harmonic transition-state theory on RPBE//rev-vdW-DF2 predicts that the reaction AlH3(N(CH3)3)* → AlH2(N(CH3)3)* + H* on Rh(111) precovered with 1.3 hfac per nm² (1.57 nm² cell, hfac: hexafluoroacetylacetonate) (remark: it may split as it lands; may be too fast, as any rise to the separated fragments isn't counted) has a log10 kf(200 °C) in s⁻¹ of 12.5, a log10 kf(300 °C) in s⁻¹ of 12.7 and a log10 kf(400 °C) in s⁻¹ of 12.7.
harmonic transition-state theory on RPBE//rev-vdW-DF2 gives CH3CH2I* → CH2CH2I* + H* on Ir(111) already carrying 4.8 × 10¹⁴ I adatoms/cm² (lateral cell area: 1.03 nm²) (remark: the layer rearranges into a higher form than its reference, and a lower one may exist; the reactant is unbound in this method, so this means little) a log10 kf(200 °C) in s⁻¹ of -1.2, a log10 kf(300 °C) in s⁻¹ of 1.1 and a log10 kf(400 °C) in s⁻¹ of 2.8.
harmonic transition-state theory on r2SCAN+rVV10//rev-vdW-DF2 gives CH3CH(CH3)OH* → CH3CH(CH2)OH* + H* over Mo(110) carrying 1.1 PhMe/nm² (lateral cell area: 1.75 nm²) (remark: the same calculation in rev-vdW-DF2 missed its lab check on clean surfaces' barriers; may be too fast, as any rise to the separated fragments isn't counted) a log10 kf(200 °C) in s⁻¹ of 5.4, a log10 kf(300 °C) in s⁻¹ of 6.6 and a log10 kf(400 °C) in s⁻¹ of 7.5.
harmonic transition-state theory on optB88-vdW//rev-vdW-DF2 gives the reaction SiCH3* → CH3* + Si* on Ni/Si-terminated NiSi(010) (axes b < a < c) (remark: the same calculation in rev-vdW-DF2 missed its lab check on barriers) a log10 kf(200 °C) in s⁻¹ of 2.6, a log10 kf(300 °C) in s⁻¹ of 4.3, a log10 kf(400 °C) in s⁻¹ of 5.4 and a log10 of the reverse rate constant in s⁻¹ at 300 °C, per site at unit coverages of 5.3.
harmonic transition-state theory on r2SCAN+rVV10//rev-vdW-DF2 predicts that the conversion of adsorbed Ru(acac)3 into adsorbed Ru(acac)2 plus adsorbed acac on Ru(0001) covered beforehand with 5.7 NH per nm² (1.59 nm² cell, acac: acetylacetonate) (remark: the same calculation in rev-vdW-DF2 missed its lab check on clean surfaces' barriers; the barrier may be far too high, as the path may not begin at the reactant's lowest pose; DFT didn't follow the whole path; may be too fast, as any rise to the separated fragments isn't counted) has a log10 kf(200 °C) in s⁻¹ of 2.7, a log10 kf(300 °C) in s⁻¹ of 4.4 and a log10 kf(400 °C) in s⁻¹ of 5.5.
harmonic transition-state theory on optB88-vdW//rev-vdW-DF2 predicts that the reaction Hf(cyclo[CCHCHCHCH])(NH)Cl* → Hf(NH)Cl* + cyclo[CCHCHCHCH]* on Hf/N-terminated HfN(100) (remark: the same calculation in rev-vdW-DF2 missed its lab check on barriers; the saddle has no imaginary mode on a rigid slab; a much lower path may exist; DFT didn't follow the whole path) has a log10 kf(200 °C) in s⁻¹ of -9.8, a log10 kf(300 °C) in s⁻¹ of -5.8, a log10 kf(400 °C) in s⁻¹ of -2.9 and a log10 of the reverse rate constant in s⁻¹ at 300 °C, per site at unit coverages of 2.2.
harmonic transition-state theory on RPBE//rev-vdW-DF2 predicts that the reaction Ni(acac)2* → Ni(CH3C(O)CC(CH3)O)(acac)* + H* on Al/Ni-terminated NiAl(110) precovered with 3.0 C2H5 per nm² (1.64 nm² cell, acac: acetylacetonate) (remark: may be too fast, as any rise to the separated fragments isn't counted; the reactant is unbound in this method, so this means little) has a log10 kf(200 °C) in s⁻¹ of -15.0, a log10 kf(300 °C) in s⁻¹ of -10.5 and a log10 kf(400 °C) in s⁻¹ of -7.2.
harmonic transition-state theory on rev-vdW-DF2 gives the reaction Ru(C6H6)(chd)* → Ru(C6H6)* + chd* on Al-terminated RuAl(100) precovered with 6.2 CH3 per nm² (1.61 nm² cell, chd: 1,3-cyclohexadiene) (remark: this method missed its lab check on clean surfaces' barriers; the path may rise further; only an estimate, as no saddle converged; may be too fast, as any rise to the separated fragments isn't counted; further bonds break past the saddle) a log10 kf(200 °C) in s⁻¹ of -36.3, a log10 kf(300 °C) in s⁻¹ of -27.8, a log10 kf(400 °C) in s⁻¹ of -21.9 and a log10 of the reactive sticking coefficient at 300 °C, neglecting site blocking by the layer of -39.1.
harmonic transition-state theory on r2SCAN+rVV10//rev-vdW-DF2 gives the reaction TiCpCl2* → TiCpCl* + Cl* on Si/Ti-terminated C54-TiSi2(131) (axes a < b < c) (remark: the same calculation in rev-vdW-DF2 missed its lab check on barriers) a log10 kf(200 °C) in s⁻¹ of 6.5, a log10 kf(300 °C) in s⁻¹ of 7.6, a log10 kf(400 °C) in s⁻¹ of 8.4 and a log10 of the reverse rate constant in s⁻¹ at 300 °C, per site at unit coverages of 5.0.
harmonic transition-state theory on RPBE//rev-vdW-DF2 predicts that CCCCC* → CCC* + C2* on the Al/Cu-terminated θ-CuAl2(101) surface (remark: the surface itself rearranges) has a log10 kf(200 °C) in s⁻¹ of -5.9, a log10 kf(300 °C) in s⁻¹ of -2.6, a log10 kf(400 °C) in s⁻¹ of -0.3 and a log10 of the reverse rate constant in s⁻¹ at 300 °C, per site at unit coverages of 3.1.